Computed values

LAK on r²SCAN geometries gives the F-43m SiGe host with vanadium incorporated at 3.12% of the silicon lattice positions (7.3×10²⁰ cm⁻³) (non-SOC calculation, ordered alloy host at its undoped r2SCAN lattice constants, periodic neutral impurity array) (remark: not checked against measurements) a mean position of the minority-spin V d resonance in the conduction band with respect to the valence band top of 2.59 eV, a minimum energy of the minority-spin V d band within the conduction band, measured from the valence-band edge of 1.83 eV, an upper edge of the minority-spin vanadium d level in the conduction band above the valence-band maximum of 3.48 eV, an occupied fraction of the V d-derived minority-spin level inside the conduction band of 0.0 % and a share on V of the minority-spin V d level in the conduction band of 36 %.